Task: estimate the DFT (r2SCAN) result for the complex formed by Ni at an interstitial site and S on a lattice site in silicon (Si) (charge state 0) (remark: such values missed their lab check; one k-point can split like atoms by about 0.3 eV; the frozen core may make Si's shifts 10 to 20% too large).
Answer: Si 2p BE shift vs. defect-free bulk in the initial-state approximation (single atom 4.0 Å from the defect centre, higher-valued of 2 environments at this distance) 0.03 eV, defect-induced change in the 2p binding energy of one silicon atom 4.1 Å from the center of the defect (initial-state model, relative to the perfect crystal) 0.09 eV, defect-induced change in the 2p binding energy of one silicon atom 4.4 Å from the center of the defect (initial-state model, relative to the perfect crystal) 0.02 eV, mean initial-state Si 2p binding energy shift of 2 atoms at 4.5 Å from the defect centre, relative to the pristine crystal -0.11 eV, mean initial-state Si 2p binding energy shift of 2 atoms at 5.5 Å from the defect centre, relative to the pristine crystal 0.23 eV and defect-induced change in the 2p binding energy of one silicon atom 6.2 Å from the center of the defect (initial-state model, relative to the perfect crystal) -0.28 eV

Task: estimate the DFT (r2SCAN) result for the complex formed by Zr replacing Si and Mg replacing Si in alpha-quartz silica (charge state -2) (remark: such values missed their lab check).
Answer: defect-induced change in the 2p binding energy of one silicon atom 4.8 Å from the center of the defect (initial-state model, relative to the perfect crystal) -1.53 eV and defect-induced change in the 1s binding energy of one oxygen atom 4.9 Å from the center of the defect (initial-state model, relative to the perfect crystal) -1.30 eV

Q: What does DFT (r2SCAN) give for the complex formed by a Si-on-C antisite defect and S replacing C in 4H-silicon carbide (polytype 4H, defect charge +2, C position with 4-fold Si coordination at 1.89 Å) (remark: such values missed their lab check; the frozen core may make Si's shifts 10 to 20% too large)?
A: The defect-induced change in the 2p binding energy of one silicon atom 1.5 Å from the center of the defect (initial-state model, relative to the perfect crystal) is 0.75 eV, the defect-induced change in the 2p binding energy of one silicon atom 1.6 Å from the center of the defect (initial-state model, relative to the perfect crystal) is -1.94 eV, the mean Si 2p BE shift vs. defect-free bulk in the initial-state approximation (2 atoms 2.7 Å from the defect centre, lower-valued of 2 groups at this distance) is 0.23 eV, the Si 2p BE(defective) − BE(pristine), initial state only, 2-atom mean for the higher-valued of 2 kinds of site at 2.7 Å from the defect centre is 1.39 eV, the defect-induced change in the 2p binding energy of one silicon atom 3.5 Å from the center of the defect (initial-state model, relative to the perfect crystal) is 0.07 eV and the defect-induced change in the 2p binding energy of one silicon atom 3.6 Å from the center of the defect (initial-state model, relative to the perfect crystal) is 1.27 eV.